{"compound": "beta-Si3N4 (0001) with 6.0 OH and 6.0 NH groups per nm²", "system": "reaction O-H* + MoF6 → O-MoF5* + HF, 1.50 nm² supercell, gas pressure 10 Pa", "method": "transition-state theory on optB88-vdW//r²SCAN+rVV10", "remark": "r2SCAN+rVV10 missed its lab check on sticking probabilities; includes a surface proton's move; the slab has a lower form", "log10 of the net rate per site in s⁻¹, ignoring competing reactions (150 °C)": -4.9, "log10 of the net rate per site in s⁻¹, ignoring competing reactions (250 °C)": -3.9, "log10 of the net rate per site in s⁻¹, ignoring competing reactions (350 °C)": -3.3, "log10 of the net rate per site in s⁻¹, ignoring competing reactions (450 °C)": -2.8}
{"compound": "gaseous SeCl(NHMe)", "system": "name: chloro(methylamido)selenium", "method": "PBE0-D3(BJ)//ωB97X-D3(BJ)", "remark": "not checked against measurements", "vertical ionization energy [eV]": 8.80, "adiabatic ionization energy [eV]": 8.31, "adiabatic electron affinity (the anion is in loosely held pieces) [eV]": 1.81, "anion vertical detachment energy (the anion is in loosely held pieces) [eV]": 3.86}
{"compound": "amorphous 1:3:2 indium-gallium-zinc oxide", "system": "O atom (bonded to 1 In, 2 Ga and 1 Zn; 3.54 Å from the defect) at an O vacancy holding two H (charge 0; as two H on metals; the missing O was bonded to 1 Ga and 3 Zn; nearest metals Ga at 1.8 Å, Zn at 2.0 Å, Zn at 2.2 Å, Zn at 2.2 Å and Ga at 3.0 Å)", "method": "r2SCAN meta-GGA", "remark": "such values missed their lab check; a learned potential made the glass", "quadrupole coupling C_Q of ¹⁷O [MHz]": 4.28, "field-gradient asymmetry η": 0.42}
{"compound": "Ir3Ge7-type Mo3Sb7", "system": "after r2SCAN structural relaxation", "method": "PBEsol + Boltzmann transport with a constant mean free path", "remark": "the same calculation in r2SCAN missed its lab check", "ordinary weak-field Hall coefficient at 295 K (negative if electron-like) [×10⁻¹⁰ m³/C]": 1.39}
{"compound": "diffusion of Ge through the fcc Cu lattice", "method": "DFT (PBEsol)", "remark": "the same calculation in r2SCAN missed its lab check", "energy of the substitutional Ge above the most stable state of Ge there [eV]": 0.00, "energy of the pair of substitutional Ge and a vacancy on Cu sites above the most stable state of Ge there [eV]": 1.05}
{"compound": "a-HfO2 with an OH site density of 6.7 sites/nm²", "system": "reaction [C2H5O]* + Hf(NMe2)4 → NMe2* + [C2H5O]Hf(NMe2)3 (Hf(NMe2)4 = tetrakis(dimethylamido)hafnium) at a full inhibitor layer of ethanol (bound by EtOH + OH* → C2H5O* + H2O; 5.9 per nm²), 1.19 nm² supercell, gas pressure 10 Pa", "method": "transition-state theory on r²SCAN+rVV10", "remark": "not checked against measurements; from a constrained structure, not a true saddle; one patch of a glass that a learned potential made; with estimated vibrations", "log10 of the net rate per site in s⁻¹, ignoring competing reactions (150 °C)": -29.1, "log10 of the net rate per site in s⁻¹, ignoring competing reactions (250 °C)": -25.0, "log10 of the net rate per site in s⁻¹, ignoring competing reactions (350 °C)": -22.2}
{"compound": "bare Mo(110)", "system": "Hf atom (in C11H13Hf; bonded to H and 11 C, and to 3 Mo of the surface) of reacted HfCp2Me2 (split into C11H13Hf (on Mo) and CH3 (on Mo)), coverage 0.89 per nm²", "method": "r²SCAN on r²SCAN+rVV10 geometries", "remark": "other products may be lower", "Bader charge of Hf (ground state) [e]": 1.92, "Bader charge of Hf (with the core hole, counting its charge) [e]": 1.58, "adsorbate's gain of Bader electrons with the core hole (which overstates the charge transfer)": 1.00}
{"compound": "TiN(100) (clean surface)", "system": "surface Ti atom (bonded to 5 N, and to N of the adsorbate; 0.2 Å above the adsorbate-free surface's top heavy atom) beside the adsorbed product of the step Hf(NMe2)4 → Hf(NMe2)3* + NMe2*, at a coverage of 0.86/nm²", "method": "r²SCAN+rVV10", "remark": "the program warned about the relaxation's electronic state; the product may have lower forms", "shortest bond length Ti-N [Å]": 2.12, "longest bond length Ti-N [Å]": 2.29, "bond length Ti-N (to the adsorbate) [Å]": 1.99}
{"compound": "amorphous indium gallium oxide with an atomic In:Ga ratio of 3:1", "system": "O atom (neighbours In at 2.09 Å (which has 4 O), In at 2.10 Å (5 O), In at 2.27 Å (6 O), In at 2.52 Å (6 O); 2.82 Å from the defect) at an O vacancy (charge +1; the missing O was bonded to 4 In; nearest metals In at 2.0 Å, In at 2.3 Å, In at 2.6 Å, In at 3.4 Å and In at 3.9 Å)", "method": "r2SCAN meta-GGA", "remark": "a learned potential made the glass; it may ionize in a larger cell; this form is never the stable one in HSE06", "net s spin on the atom (in its PAW sphere) [electrons]": 0.006, "net p spin on the atom (in its PAW sphere) [electrons]": 0.041}
{"compound": "pristine (001) facet of monoclinic-phase WO3", "system": "ordered monolayer of the sulfonic acid C18H38O3S (R-SO3H → RSO3* + H*, R = octadecyl, H* on a surface anion), packing density 3.69 molecules/nm², 2 per supercell", "method": "r²SCAN+rVV10 on rev-vdW-DF2 geometries", "remark": "not checked against measurements", "reaction energy per molecule (from the uncoated surface and the gas, negative if favourable) [eV]": -2.80}
{"compound": "corundum (Al2O3)", "system": "aluminum-site beryllium (Be_{Al}), ground-state configuration in each charge state", "method": "DD-r²SCAN", "remark": "not checked against measurements", "relaxation volume (charge 0) [Å³]": 0.6}
{"compound": "the aqueous equilibrium [TiOCl2(H2O)3] ⇌ [TiOCl2(OH)(H2O)2]⁻ + H⁺", "method": "r²SCAN-D4/SMD//B3LYP-D4 with 12 explicit outer waters", "remark": "the same calculation in ωB97M-V/SMD missed its lab check; the method's mean absolute error on like measurements is 2.6 log units", "pKa at 25 °C": 3.4}